V3Ba2O9 (P2_1, monoclinic) | r²SCAN+U | spin-spiral stabilization energy relative to the most stable collinear configuration 0.0 meV per magnetic atom | angular deviation δθ from collinearity for the nearest twisted spin pair in the magnetic spiral 0.00 degrees | spin-spiral rotation angle per unit length 0 ° per nm